DFT results

Task: estimate the r2SCAN+rVV10 result for amorphous La82Hf18 oxide (remark: a learned potential made the glass; this method failed its lab check; its conductivities tend to be low).
Answer: AF thermal conductivity at room temperature 0.741 W/(m·K) and thermal diffusivity α at room temperature 0.345 mm²/s

Task: estimate the r2SCAN+rVV10 result for a-La₀.₆Zr₀.₄O₁.₄₆N₀.₁₆ (remark: a learned potential made the glass; this method failed its lab check; its conductivities tend to be low).
Answer: AF thermal conductivity at room temperature 0.776 W/(m·K) and thermal diffusivity α at room temperature 0.352 mm²/s

Task: estimate the r2SCAN+rVV10 result for a-Ga₁₂As₃₃Se₅₅ (at.%) (remark: a learned potential made the glass; this method failed its lab check; its conductivities tend to be low).
Answer: AF thermal conductivity at room temperature 0.163 W/(m·K) and thermal diffusivity α at room temperature 0.117 mm²/s

Task: estimate the r2SCAN+rVV10 result for a-C₁₆N₃₉Si₄₅ (density 2.666 g/cm³) (remark: a learned potential made the glass; this method failed its lab check; its conductivities tend to be low).
Answer: AF thermal conductivity at room temperature 1.28 W/(m·K) and thermal diffusivity α at room temperature 0.657 mm²/s